Simulation summary

Crystal & Symmetry & System & Method & Remark & Result & expt. \\
\hline
Zr$_{3}$N$_{2}$ & R$\bar{3}$c & -1% isotropic strain within the (10$\bar{1}$0) plane & SevenNet-l3i5 (machine-learned potential) & - & volume 14.6 Å³/atom & - \\
SnSe (tin selenide) & - & two-dimensional crystal & RPBE & without LO-TO splitting & highest-frequency Γ mode without LO–TO splitting 193 cm^-1 & - \\
La$_{2}$Ru$_{3}$Fe$_{3}$Si$_{4}$ & P2/m & under uniaxial strain of -1% in the [010] direction & MACE-MPA-0 (machine-learned potential) & - & E$_{strained}$ − E$_{unstrained}$ 0.464 meV/atom; uniaxial stress (tension positive) -0.876 GPa & - \\
Bi3Te2Se & P3m1 & +1% biaxial strain in the (0001) plane, other dimensions held & PBE+D3(BJ) & - & ⟨d$_{NN}$⟩ 3.049 Å; shortest Se–neighbor distance in the first coordination shell 2.923 Å; longest Se bond length in the first coordination shell 2.940 Å & - \\
CuPt-ordered In$_{0.5}$Al$_{0.5}$P & - & under uniaxial strain of +0.75% in the [11$\bar{2}$0] direction & GGA-PBE & - & E$_{strained}$ − E$_{unstrained}$ 0.406 meV/atom; uniaxial stress (tension positive) 0.743 GPa & - \\
ordered Cs$_{0.5}$Na$_{0.5}$Cl & Cmcm & - & GGA-PBEsol & - & transverse sound velocity v$_{t}$ of the polycrystalline aggregate 1.764 km/s; θ$_{D}$ from elastic constants 188.5 K & - \\
BaZnVO4 & I4mm & - & DFT-LDA & - & a-axis length 3.783 Å; lattice parameter c 13.15 Å; ρ$_{calc}$ 5.606 g/cc; ⟨d$_{NN}$⟩ 2.003 Å & - \\
ordered Sn$_{0.8}$Si$_{0.2}$ & R$\bar{3}$m & - & r2SCAN meta-GGA & - & volume 32.1 Å³/atom & - \\
ordered Mg$_{0.5}$Zn$_{0.5}$O & R3m & P = 12 GPa & GGA-PBE & - & change in cell volume -7.908 % & - \\
In$_{2}$AlP$_{2}$As & P3m1 & +3% biaxial strain parallel to (0001), zero out-of-plane strain & GGA-PBE & - & ⟨d$_{NN}$⟩ 2.532 Å; shortest P–neighbor distance in the first coordination shell 2.392 Å; longest P bond length in the first coordination shell 2.620 Å & - \\
CdSnSi$_{2}$O$_{7}$ & C2 & +1.5% biaxial strain parallel to (001), zero out-of-plane strain & GGA-PBE & - & conduction-band effective mass 0.34 m0 & - \\
Sr$_{2}$TiZnO$_{6}$ & P4/mmm & - & GGA-PBE & - & volume 12.6 Å³/atom & - \\
GaAlO$_{3}$ & Cm & - & PET-OMat-S+D3(BJ) (machine-learned potential) & - & volume 10.1 Å³/atom & - \\
double perovskite La2CrFeO6 & R-3 & -3% uniaxial strain along [0001], other dimensions held & revTPSS & not the ground state & net spin moment 0.50 μB per atom & - \\
SiC (silicon carbide) & P3m1 & P = 3 GPa & GFN1-xTB (tight binding) & - & direction-averaged hole mass m$_{h}$ (harmonic mean) 0.928 m0 & SiC (alpha, wurtzite, P63mc) at ambient pressure: hole mass = 1 m_e (300 K) \\
Pb$_{2}$InPO$_{6}$ & Pmm2 & - & r²SCAN+rVV10 & doubtful & direction-averaged hole mass m$_{h}$ (harmonic mean) 0.482 m0 & - \\